Calculated properties

| formula | system | theory | remark | result |
|---|---|---|---|---|
| gaseous FeF3 | name: iron trifluoride | ωB97X-D3(BJ) | - | r(Fe-F) (center to ligand) 1.754 Å; F–Fe–F valence angle 120 deg |
| gaseous FeF2(CO)3⁺ | sextet, cation of: tricarbonyldifluoroiron | ωB97X-D3(BJ) | a ground state's spin is unsure | r(Fe-F) (center to ligand) 1.739 Å; min. Fe-C distance (centre to ligand) 2.288 Å; longest center-to-ligand Fe–C distance 2.333 Å; smallest carbon–iron–carbon angle 87 deg; largest carbon–iron–carbon bond angle 174 deg; smallest C–Fe–F bond angle 91 deg |